Calculated properties

r2SCAN+rVV10 run on fluorinated wurtzite ZnO(10-10), with 11.9 F per nm², ligand transfer F* + Al(CH3)3 → CH3* + AlF(CH3)2, which hands CH3 to a top Zn atom (originally bonded to 4 F and 1 O), 1.34 nm² cell (remark: the surface is metastable, as it has a lower form) finished: length of the newly formed C-Zn bond in the product = 1.95 Å